DFT results

1. zinc-blende GaAs (F-43m), Pd on Ga's site, in its lowest form at each charge: DD-r2SCAN (remark: the spin is unsure) lowest principal elastic dipole moment at charge -1 and EF = Ev (positive sign: defect expands the lattice) -2.8 eV, intermediate principal value of the force dipole tensor (elastic dipole, positive for dilation of the crystal) in the -1 charge state, EF at the valence band top -1.9 eV, P_max(q = -1, EF = E_VBM), largest eigenvalue of the elastic dipole tensor (positive = expansion) 5.2 eV
2. 4H-SiC (P6₃mc), S_C-Vac_C, in its lowest form at each charge: DFT-HSE06 (remark: not checked against measurements) lowest principal elastic dipole moment at charge +1 and EF = Ev (positive sign: defect expands the lattice) -5.9 eV, intermediate principal value of the force dipole tensor (elastic dipole, positive for dilation of the crystal) in the +1 charge state, EF at the valence band top 14.8 eV, P_max(q = +1, EF = E_VBM), largest eigenvalue of the elastic dipole tensor (positive = expansion) 22.6 eV
3. rutile SnO2 (P42/mnm), Nb on Sn's site next to a vacancy of Sn, in the lowest form on its migration path: DFT-r2SCAN (remark: not checked against measurements) lowest principal elastic dipole moment at charge -3 and EF = Ev (positive sign: defect expands the lattice) 4.4 eV, intermediate principal value of the force dipole tensor (elastic dipole, positive for dilation of the crystal) in the -3 charge state, EF at the valence band top 10.1 eV, P_max(q = -3, EF = E_VBM), largest eigenvalue of the elastic dipole tensor (positive = expansion) 11.7 eV
4. rhombohedral perovskite LaAlO₃, Ca_La-Hf_Al, in its lowest form at each charge: DFT-r2SCAN (remark: rough, as the host's stress is far from linear; depends on the cell's size; not checked against measurements) minimum principal component of the elastic dipole tensor for q = 0 (positive = expansive) 5.7 eV, P2 (q = 0), elastic dipole tensor eigenvalue with P1 ≤ P2 ≤ P3 (positive for expansion) 14.6 eV, maximum eigenvalue of the elastic dipole tensor Pij for q = 0 (positive = expansive) 27.5 eV
5. β-Ga2O3 (C2/m), S on O's site next to S on O's site, in its lowest form at each charge: DD-r2SCAN (remark: the pair may not be bound; not checked against measurements) minimum principal component of the elastic dipole tensor for q = 0 (positive = expansive) 20.7 eV, P2 (q = 0), elastic dipole tensor eigenvalue with P1 ≤ P2 ≤ P3 (positive for expansion) 27.0 eV, maximum eigenvalue of the elastic dipole tensor Pij for q = 0 (positive = expansive) 38.3 eV
6. CuAu-I ordered InGaAs₂, S_As-Vac_Ga, an ordered alloy, in its lowest form at each charge: DFT-r2SCAN (remark: not checked against measurements) lowest principal elastic dipole moment at charge -2 and EF = Ev (positive sign: defect expands the lattice) -8.4 eV, intermediate principal value of the force dipole tensor (elastic dipole, positive for dilation of the crystal) in the -2 charge state, EF at the valence band top -6.2 eV, P_max(q = -2, EF = E_VBM), largest eigenvalue of the elastic dipole tensor (positive = expansion) -4.4 eV
7. c-BN, O_N-S_N, in its lowest form at each charge: DFT-r2SCAN (remark: not checked against measurements) minimum principal component of the elastic dipole tensor for q = 0 (positive = expansive) 11.8 eV, P2 (q = 0), elastic dipole tensor eigenvalue with P1 ≤ P2 ≤ P3 (positive for expansion) 26.5 eV, maximum eigenvalue of the elastic dipole tensor Pij for q = 0 (positive = expansive) 58.5 eV
8. alpha-quartz SiO₂ (P3₂21), Zr_Si-Oᵢ, in its lowest form at each charge: DFT-r2SCAN (remark: depends on the cell's size; not checked against measurements) lowest principal elastic dipole moment at charge -2 and EF = Ev (positive sign: defect expands the lattice) 0.7 eV, intermediate principal value of the force dipole tensor (elastic dipole, positive for dilation of the crystal) in the -2 charge state, EF at the valence band top 8.3 eV, P_max(q = -2, EF = E_VBM), largest eigenvalue of the elastic dipole tensor (positive = expansion) 18.6 eV
9. α-Al₂O₃ (R-3c), Y_Al-Hᵢ, in its lowest form at each charge: DD-r2SCAN (remark: not checked against measurements) lowest principal elastic dipole moment at charge +1 and EF = Ev (positive sign: defect expands the lattice) 24.0 eV, intermediate principal value of the force dipole tensor (elastic dipole, positive for dilation of the crystal) in the +1 charge state, EF at the valence band top 26.5 eV, P_max(q = +1, EF = E_VBM), largest eigenvalue of the elastic dipole tensor (positive = expansion) 31.2 eV
10. zircon-type ZrSiO₄, Wᵢ defect, in the lowest form on its migration path: DFT-HSE06 (remark: the supercell may bias an open shell's anisotropy; not checked against measurements) lowest principal elastic dipole moment at charge +2 and EF = Ev (positive sign: defect expands the lattice) 14.2 eV, intermediate principal value of the force dipole tensor (elastic dipole, positive for dilation of the crystal) in the +2 charge state, EF at the valence band top 14.3 eV, P_max(q = +2, EF = E_VBM), largest eigenvalue of the elastic dipole tensor (positive = expansion) 26.9 eV
11. m-ZrO₂, Taᵢ defect, in the lowest form on its migration path: DFT-PBEsol (remark: a rival form or path lies close; the supercell may bias an open shell's anisotropy; not checked against measurements) lowest principal elastic dipole moment at charge +2 and EF = Ev (positive sign: defect expands the lattice) 9.0 eV, intermediate principal value of the force dipole tensor (elastic dipole, positive for dilation of the crystal) in the +2 charge state, EF at the valence band top 19.6 eV, P_max(q = +2, EF = E_VBM), largest eigenvalue of the elastic dipole tensor (positive = expansion) 22.6 eV
12. cubic GaP, Cr_Ga defect, in its lowest form at each charge: DD-r2SCAN (remark: not checked against measurements) lowest principal elastic dipole moment at charge -1 and EF = Ev (positive sign: defect expands the lattice) -1.9 eV, intermediate principal value of the force dipole tensor (elastic dipole, positive for dilation of the crystal) in the -1 charge state, EF at the valence band top 3.3 eV, P_max(q = -1, EF = E_VBM), largest eigenvalue of the elastic dipole tensor (positive = expansion) 3.3 eV
13. C (Fd-3m), B_C-O_C, in its lowest form at each charge: DFT-HSE06 minimum principal component of the elastic dipole tensor for q = 0 (positive = expansive) 2.7 eV, P2 (q = 0), elastic dipole tensor eigenvalue with P1 ≤ P2 ≤ P3 (positive for expansion) 3.5 eV, maximum eigenvalue of the elastic dipole tensor Pij for q = 0 (positive = expansive) 26.8 eV
14. cubic Y2O3 (Ia-3), interstitial Sn, in the lowest form on its migration path: DFT-HSE06 (remark: not checked against measurements) lowest principal elastic dipole moment at charge +4 and EF = Ev (positive sign: defect expands the lattice) 13.2 eV, intermediate principal value of the force dipole tensor (elastic dipole, positive for dilation of the crystal) in the +4 charge state, EF at the valence band top 13.2 eV, P_max(q = +4, EF = E_VBM), largest eigenvalue of the elastic dipole tensor (positive = expansion) 15.9 eV
15. cubic Sc2O3 (Ia-3), Zr on Sc's site next to Zr on Sc's site, in its lowest form at each charge: DD-r2SCAN (remark: not checked against measurements) minimum principal component of the elastic dipole tensor for q = 0 (positive = expansive) 5.4 eV, P2 (q = 0), elastic dipole tensor eigenvalue with P1 ≤ P2 ≤ P3 (positive for expansion) 6.6 eV, maximum eigenvalue of the elastic dipole tensor Pij for q = 0 (positive = expansive) 9.3 eV
16. cubic BAs, Pᵢ defect, in the lowest form on its migration path: DFT-r2SCAN (remark: a rival form or path lies close; not checked against measurements) lowest principal elastic dipole moment at charge +1 and EF = Ev (positive sign: defect expands the lattice) 16.3 eV, intermediate principal value of the force dipole tensor (elastic dipole, positive for dilation of the crystal) in the +1 charge state, EF at the valence band top 17.7 eV, P_max(q = +1, EF = E_VBM), largest eigenvalue of the elastic dipole tensor (positive = expansion) 37.7 eV
17. HfZrO₄ (Pc), N_O-Ta_Hf, an ordered alloy, in its lowest form at each charge: DFT-HSE06 (remark: not checked against measurements) lowest principal elastic dipole moment at charge -2 and EF = Ev (positive sign: defect expands the lattice) 0.4 eV, intermediate principal value of the force dipole tensor (elastic dipole, positive for dilation of the crystal) in the -2 charge state, EF at the valence band top 7.6 eV, P_max(q = -2, EF = E_VBM), largest eigenvalue of the elastic dipole tensor (positive = expansion) 13.2 eV
18. wurtzite AlN (P63mc), Hf on Al's site next to a vacancy of N, in its lowest form at each charge: DFT-HSE06 (remark: not checked against measurements) lowest principal elastic dipole moment at charge -1 and EF = Ev (positive sign: defect expands the lattice) 2.5 eV, intermediate principal value of the force dipole tensor (elastic dipole, positive for dilation of the crystal) in the -1 charge state, EF at the valence band top 11.5 eV, P_max(q = -1, EF = E_VBM), largest eigenvalue of the elastic dipole tensor (positive = expansion) 15.3 eV
19. periclase (MgO), Re_Mg defect, in its lowest form at each charge: DFT-HSE06 (remark: the supercell may bias an open shell's anisotropy; not checked against measurements) lowest principal elastic dipole moment at charge +1 and EF = Ev (positive sign: defect expands the lattice) 2.5 eV, intermediate principal value of the force dipole tensor (elastic dipole, positive for dilation of the crystal) in the +1 charge state, EF at the valence band top 4.2 eV, P_max(q = +1, EF = E_VBM), largest eigenvalue of the elastic dipole tensor (positive = expansion) 4.2 eV
20. monoclinic HfO₂, C_O-In_Hf, in its lowest form at each charge: DFT-HSE06 (remark: the pair may not be bound; not checked against measurements) lowest principal elastic dipole moment at charge -3 and EF = Ev (positive sign: defect expands the lattice) 12.2 eV, intermediate principal value of the force dipole tensor (elastic dipole, positive for dilation of the crystal) in the -3 charge state, EF at the valence band top 13.6 eV, P_max(q = -3, EF = E_VBM), largest eigenvalue of the elastic dipole tensor (positive = expansion) 28.0 eV
21. wurtzite ZnO (P63mc), N on O's site next to Sn on Zn's site, in its lowest form at each charge: DD-r2SCAN (remark: not checked against measurements) lowest principal elastic dipole moment at charge +1 and EF = Ev (positive sign: defect expands the lattice) 7.9 eV, intermediate principal value of the force dipole tensor (elastic dipole, positive for dilation of the crystal) in the +1 charge state, EF at the valence band top 9.5 eV, P_max(q = +1, EF = E_VBM), largest eigenvalue of the elastic dipole tensor (positive = expansion) 9.8 eV
22. β-Si₃N₄ (P6₃/m), Hf_Si-Oᵢ, in its lowest form at each charge: DFT-HSE06 (remark: not checked against measurements) minimum principal component of the elastic dipole tensor for q = 0 (positive = expansive) 16.6 eV, P2 (q = 0), elastic dipole tensor eigenvalue with P1 ≤ P2 ≤ P3 (positive for expansion) 22.7 eV, maximum eigenvalue of the elastic dipole tensor Pij for q = 0 (positive = expansive) 29.5 eV
23. alpha-quartz GeO₂ (P3₁21), Hf_Ge-Vac_Ge, in its lowest form at each charge: DFT-r2SCAN (remark: the supercell may bias an open shell's anisotropy; depends on the cell's size; not checked against measurements) lowest principal elastic dipole moment at charge -1 and EF = Ev (positive sign: defect expands the lattice) -13.5 eV, intermediate principal value of the force dipole tensor (elastic dipole, positive for dilation of the crystal) in the -1 charge state, EF at the valence band top 0.5 eV, P_max(q = -1, EF = E_VBM), largest eigenvalue of the elastic dipole tensor (positive = expansion) 10.5 eV
24. sinoite (Si₂N₂O), F_O-P_Si, in its lowest form at each charge: DFT-r2SCAN (remark: the supercell may bias an open shell's anisotropy; not checked against measurements) lowest principal elastic dipole moment at charge +1 and EF = Ev (positive sign: defect expands the lattice) -0.6 eV, intermediate principal value of the force dipole tensor (elastic dipole, positive for dilation of the crystal) in the +1 charge state, EF at the valence band top 1.8 eV, P_max(q = +1, EF = E_VBM), largest eigenvalue of the elastic dipole tensor (positive = expansion) 5.7 eV